Computed values

crystal; symmetry; system; method; remark; result
elementary step BI3* → BI2* + I* on B-covered Mo(110) with 23.2 preadsorbed B atoms per nm²; -; A = 1.12 nm²; harmonic transition-state theory on rev-vdW-DF2; "this method missed its lab check on clean surfaces' barriers; an adsorbed state may be short-lived"; "decadic logarithm of the forward rate coefficient in s⁻¹ at 200 °C 11.7; decadic logarithm of the forward rate coefficient in s⁻¹ at 300 °C 11.8; decadic logarithm of the forward rate coefficient in s⁻¹ at 400 °C 11.9"
sapphire (alumina); -; Pt_Al center, net charge +1 per defect, number density 1 x 10^20/cm^3, scattering by free charge carriers excluded; HSE06 (partly with r2SCAN force constants) + T-matrix and Boltzmann transport; "the same calculation in r2SCAN missed its lab check on dopants that give free carriers; the defect's scattering is probably a little low"; "mode-averaged phonon-defect scattering rate at ν = 2 THz 4.1 ns⁻¹; mode-averaged phonon-defect scattering rate at ν = 3 THz 34 ns⁻¹; mode-averaged phonon-defect scattering rate at ν = 4 THz 210 ns⁻¹; mode-averaged phonon-defect scattering rate at ν = 6 THz 210 ns⁻¹; mode-averaged phonon-defect scattering rate at ν = 8 THz 120 ns⁻¹; mode-averaged phonon-defect scattering rate at ν = 12 THz 120 ns⁻¹"
amorphous InGaZnO4 of low density (4.75 g/cm³); -; "O atom (neighbours Ga at 1.83 Å (which has 4 O), Ga at 1.85 Å (4 O), In at 2.18 Å (5 O), In at 2.40 Å (6 O); 2.96 Å from the defect) at interstitial H (charge -1; as H on metal; nearest metals Ga at 1.6 Å, In at 2.9 Å, Zn at 2.9 Å, In at 3.1 Å and Zn at 3.1 Å)"; r2SCAN; "not checked against measurements; a learned potential made the glass; the structure isn't a minimum in HSE06; usually not the lowest form at this charge; includes a lasting rearrangement of the glass; without the cell's charged background, about 0.2 eV higher per unit of positive charge; with the core hole its sign may differ"; "initial-state contribution to the O 1s binding energy shift from the average over O atoms in the defect-free film -0.25 eV; initial-state O 1s core-level binding energy shift relative to the same atom in the defect-free structure -0.65 eV"
substrate-free brookite-type TiO2 film ((001) orientation, 6 cation layers); -; orientation referred to a 9.2 Å × 5.4 Å × 5.1 Å cell, in-plane strain ε_xx = ε_yy = -2%, uncovered faces; one-shot HSE06 on r2SCAN+rVV10 orbitals and geometries; "not checked against measurements; one-shot gaps come out too wide in this compound; the k-mesh can miss a band edge"; electron affinity from the bulk CBM, averaged over both surfaces 4.01 eV
gas-phase reaction CuCl(NH3) → CuCl + NH3; -; -; a collision-limit estimate on r2SCAN-D4//PBE0-D3(BJ); not checked against measurements; "common logarithm of an upper bound on the high-pressure-limit rate constant in s⁻¹ at 200 °C -3.9; common logarithm of an upper bound on the high-pressure-limit rate constant in s⁻¹ at 300 °C -0.2; common logarithm of an upper bound on the high-pressure-limit rate constant in s⁻¹ at 400 °C 2.3"
reaction Ru(Me-amd)(CO)* → Ru(Me-amd)* + CO* on Al-terminated RuAl(100); -; Me-amd: N,N'-dimethylacetamidinate; optB88-vdW//rev-vdW-DF2; the same calculation in rev-vdW-DF2 missed its lab check; barrier height from the adsorbed reactant to the transition state 2.26 eV
gas-phase dissociative ionization e⁻ + BMeI2 → BI2 + CH3⁺ + 2 e⁻; -; -; r2SCAN-D4//ωB97X-D3(BJ); not checked against measurements; thermodynamic threshold (T = 0 K) 14.16 eV
2H-MoSe2; P63/mmc; H on Se's site, in the growth that favours it most, with chemical potentials relative to the elements of -0.71 eV for H and -1.13 eV for Se; r2SCAN+rVV10 with HSE06 band edges; "the defect may not keep this charge in a larger cell; not checked against measurements"; "E_f(q = -2, E_F = E_VBM) 4.78 eV; E_f(q = -3, E_F = E_VBM) 6.65 eV"